When •Ge(Ge)_3 with added SH near the interface between HfO2 and Ge(001) (0.6 Å into the Ge from interface 2, the lower (001) face of Ge against HfO2) is calculated with r2SCAN meta-GGA (remark: one site in one model; the passivant also bonds to other atoms; its depth differs with its charge; this method missed its lab check), the r(S-H) at charge 0 is 1.353 Å, the S-H stretch harmonic vibrational frequency in the 0 charge state is 2580 cm⁻¹, the anharmonic ν(S-H), q = 0 is 2472 cm⁻¹, the harmonic S-D stretch wavenumber at charge state 0 is 1853 cm⁻¹ and the anharmonic S-deuterium stretching vibrational frequency in the 0 charge state is 1797 cm⁻¹.